Calculated properties

hafnium rhodium germanide HfRhGe (space group P-62m), (10-10) slab, 22.7 Å thick
functional: MS-B86bl
average DOS within approximately ±0.2 eV of the Fermi level: 0.619 states/eV per atom

HfRhP (space group P31m), neutral P vacancy (next to 6 Hf and 3 Rh), 27-atom cell, from the pure elements
functional: DFT-PBEsol
defect formation energy: 4.29 eV

tantalum molybdenum gallium carbide TaMo7Ga4C4 (space group C2/m), dopants on nearby sites
functional: DFT-PBEsol
average DOS within approximately ±0.4 eV of the Fermi level: 0.568 states/eV per atom
E_int of the pair (< 0 for attraction): -0.017 eV

Mn5Fe intermetallic (space group P1)
functional: DFT-HSE06
volume: 10.1 Å³ per atom

InSbSnS(11-20) surface (space group R3m), 4.8 Å thick
functional: HLE16
conduction band minimum below the vacuum level: 4.58 eV

Hf2Ti2CN3 (space group P4/mmm)
functional: DFT-r2SCAN
average DOS within approximately ±0.4 eV of the Fermi level: 0.357 states/eV per atom

VNiGe (space group P21/m), (110) surface, 11.3 Å film
functional: N12
calculated band gap Eg: 0.00 eV

Pd4Cu3Ga2 intermetallic, (10-10)-oriented film, ca. 7 Å thick, in the ordered crystal's own setting, outermost Cu sites occupied by Zn
functional: DFT-PBEsol
remark: doubtful
average DOS within approximately ±0.2 eV of the Fermi level: 0.379 states/eV per atom

BiSe2Cl4 (space group P-1)
functional: vdW-DF-cx
remark: doubtful
average electron effective mass: 3.78 m₀

Si5C2Sn3 (space group Cm), neutral v_Si defect (next to 3 C), relative to the pure elements, supercell of 30 atoms
functional: PET-OMAD-S (machine-learned potential)
defect formation energy: 3.98 eV

barium pentatitanate (space group P21/c), neutral v_Ba defect, calculated in a cell of 68 atoms
functional: DD-PBE0
remark: doubtful: a hybrid seldom loses a moment, so this one has probably kept a false state from its start
calculated widest DOS gap near the Fermi level EF: 2.147 eV
calculated HOMO-LUMO energy gap ΔEHL: 1.802 eV
M_tot per cell: 0.000 μB
largest atomic spin magnetic moment: 0.677 μB

KP2BiS6 (space group P21), Br_S defect (site 2 of 6), substituted fraction x = 1/24
functional: DFT-PBEsol
remark: doubtful: it relaxed to a cell whose proportions differ from the given one's by over 8%
substitution energy: 0.73 eV